ZnInGaO4 in R3m, No. 160, K on the In site, ordered cell, q = -2, no phonon-electron scattering, n_def = 1e20 cm⁻³, isotropic average by PBEsol (partly with r2SCAN force constants) + T-matrix and Boltzmann transport (remark: the same calculation in r2SCAN missed its lab check on dopants that give free carriers; the defect's scattering is probably a little low; the real, disordered material conducts heat much less well) => phonon thermal conductivity k_ph at 300 K for a Casimir length of 20 nm 4.97 W/m·K, phonon thermal conductivity k_ph at 300 K for a Casimir length of 100 nm 8.54 W/m·K, phonon thermal conductivity k_ph at 300 K for a Casimir length of 1000 nm 14.0 W/m·K
the reaction MoO2Br2* → MoO2Br* + Br* on Mo(321) precovered with 16.2 B per nm², 1.11 nm² cell by rev-vdW-DF2 (remark: this method missed its lab check on clean surfaces' barriers; the search may have missed a lower arrangement of the layer) => TS energy vs. gas-phase reactant -3.16 eV
amorphous In-Ga-Zn oxide (In:Ga:Zn = 5:1:6), O atom (of a hydroxyl; neighbours In at 2.23 Å (which has 6 O), In at 2.30 Å (6 O), In at 2.48 Å (6 O); H at 0.974 Å; 0.97 Å from the defect) at interstitial H (charge +1; as a hydroxyl; nearest metals In at 2.6 Å, Zn at 2.7 Å, In at 2.8 Å, In at 2.8 Å and Ga at 2.9 Å) by r2SCAN ΔSCF (remark: a learned potential made the glass; without the cell's charged background, about 0.2 eV higher per unit of positive charge) => ΔE_B(O 1s) with respect to the pristine-film O average 1.47 eV
second intermediate in the aqueous cleavage of the Sc-N bond of ScCl2(H2O)-NHSc(OH)2(H2O) (a cluster model of ScN) by H2O2 (keeping its O-O bond), 3 further explicit waters, etchant at 1 mol/L, a path on which the metal first binds the new group; at this point: with the bond whole and a new group other than water on the metal by B3LYP-D4/C-PCM => length of the Sc–N bond to the leaving group 2.177 angstrom